DFT results

DFT (PBEsol) gives LaScTa2O8 in Cm a shortest Ta–neighbor distance in the first coordination shell of 1.829 angstrom and a maximum first-shell Ta–neighbour separation r$_{max}$ of 2.156 angstrom.
MS2 gives HfGeSi$_{2}$O$_{8}$ in I$\bar{4}$m2 a harmonic average of the effective mass of holes over crystal directions of 1.968 m0.
DFT (PBE) gives Ni$_{4}$GeSi$_{3}$ in R3 (-3.6% biaxial strain in the (0001) plane, other dimensions held) a mean NN distance of 2.328 angstrom, a shortest Ge–neighbor distance in the first coordination shell of 2.410 angstrom and a maximum first-shell Ge–neighbour separation r$_{max}$ of 2.442 angstrom.
DFT (PBE) gives NaFeNb$_{2}$O$_{6}$ in P4/mmm (at 5 GPa) a V/N of 12.2 Å3/atom.